| crystal | space group | case | functional | calculated band gap [eV] | experiment |
|---|---|---|---|---|---|
| Pd3InSn2 | Cmcm | - | HISS | 0.00 | - |
| Ca2AsH(100) slab | P4/nmm, No. 129 | 8.7 Å film | PBEsol+D4+SOC | 1.16 | - |
| Ti4CSb2 | I4/mmm | (001) surface, 14.0 Å film | hybrid DFT (HSE06) | 0.00 | - |
| AcTlSe2(11-20) slab | R-3m, No. 166 | 9.0 Å film | sX-LDA | 2.10 | - |
| BaCdPBr | R3m, No. 160 | - | r2SCAN+D3(BJ) | 1.68 | - |
| MnCoFe6Pd2Ni2 | Pm | - | hybrid DFT (HSE06) | 0.00 | - |
| Mg2RuH6(111) slab | Fm-3m, No. 225 | 3.8 Å film | hybrid DFT (HSE06) | 4.85 | - |
| In3Al2P4Sb | R3m | - | mBEEF | 0.92 | - |
| Li2TlCl3 | Immm, No. 71 | - | hybrid DFT (HSE06) | 4.72 | - |
| Mo2P3 | C2/m, No. 12 | - | DFT (PBEsol) | 0.00 | - |
| NbW3Mo8(010) slab | Cmmm, No. 65 | 4.7 Å film | BEEF-vdW | 0.00 | - |
| Ca6HfSe8 | Fm-3m, No. 225 | - | evGW0@r2SCAN | 3.51 | - |
| Zr2IrPtSi2(100) slab | Pmn2_1, No. 31 | 5.8 Å film | DFT (r2SCAN) | 0.00 | - |
| Sc2S3 | C2/c | (010) surface, 10.8 Å film | DFT (PBEsol) | 1.53 | bulk Sc2S3 (Fddd): band gap 2.8 eV |
| CoNi2Cu(110) slab | P4/mmm, No. 123 | 5.2 Å film | PBEsol+DMFT | 0.00 | - |
| Ir2Cu3Al3(11-20) slab | P3m1, No. 156 | 8.3 Å film | hybrid DFT (HSE06) | 0.00 | - |